DFT results

orthorhombic S3 Ta1 Tl1 (Pnma), Cl_{S}, 4c position, (x, y, z) = (0.25, 0.25, 0.79) | r2SCAN with HSE06 band edges | transition level below conduction band (+1/0): 0.00 eV
cubic perovskite KMgF3, S_{F} | hybrid DFT (HSE06) (remark: further charges may be stable) | transition level above valence band (0/-1): 5.27 eV | transition level below conduction band (0/-1): 4.34 eV
Ni0.75Co0.25Ta2O6 (P4_2/mnm), randomly mixed alloy | r2SCAN+U | mean sizes of spin moments in atomic spheres (Ni): 1.71 μB | mean sizes of spin moments in atomic spheres (Co): 2.62 μB
rhombohedral Pd1 Pt2 Sc4 (R-3m), (01-12) face, outermost layer Pd, subsurface 2 Sc and, on the other side, outermost layer 2 Sc, subsurface 2 Pt | DFT (r2SCAN) | mean surface energy: 1.31 J/m² | mean tensile surface stress averaged over directions: 2.1 N/m
orthorhombic Al8 Fe2 La1 (Pbam), (100) face, outermost layer Al, subsurface 2 Al | DFT (r2SCAN) | outer atoms move out from slab middle (Al): -0.04 Å
thiospinel Ni2CoS4 (Fd-3m), neutral S vacancy, S-rich | DFT (r2SCAN) | unrelaxed formation energy: 2.33 eV | change of net moment: -0.4 μB
tetragonal Mn2 Ru1 Sn1 (I-4m2), (112) face, outermost layer Mn2 Ru1 Sn1, subsurface Mn2 Ru1 Sn1 | DFT (r2SCAN) | moment within spheres of topmost atoms (Mn): 4.03 μB
monoclinic O6 P2 Zn1 (Cc), (100) face, outermost layer a half-occupied layer of O, subsurface O and 2 P and, on the other side, outermost layer O, subsurface O, a half-occupied layer of O and P | DFT (r2SCAN) | mean surface energy: 0.75 J/m² | filled surface states above valence top: 1.46 eV | mean tensile surface stress averaged over directions: 0.0 N/m